Task: estimate the hybrid DFT (HSE06) result for rhombohedral Zn2TaN3 (space group R-3m, #166).
Answer: magnetic moment 0.00 Bohr magnetons per atom

Q: What does r²SCAN+rVV10 give for hexagonal LiU3Sb5 (space group P6_3/mcm, #193)?
A: The magnetic moment is 0.26 Bohr magnetons per atom.

Task: estimate the DFT (LDA) result for Pd2PbSb (space group P-6m2).
Answer: magnetic moment 0.00 Bohr magnetons per atom

Q: What does HSE06+D3 give for orthorhombic YTiO2N (space group P2_12_12_1, #19)?
A: The magnetic moment is 0.00 Bohr magnetons per atom.

Task: estimate the r²SCAN+rVV10 result for monoclinic KCr3O8 (space group C2/m, #12).
Answer: magnetic moment 0.00 Bohr magnetons per atom

Q: What does DFT (r2SCAN) give for trigonal Ba7Rh13 (space group P-3m1, #164)?
A: The magnetic moment is 0.00 Bohr magnetons per atom.

Q: What does r²SCAN+U give for rhombohedral Al3MoO6 (space group R-3, #148)?
A: The magnetic moment is 0.00 Bohr magnetons per atom.

Task: estimate the r²SCAN+rVV10 result for Pb2OI2 (space group Ibam).
Answer: magnetic moment 0.00 Bohr magnetons per atom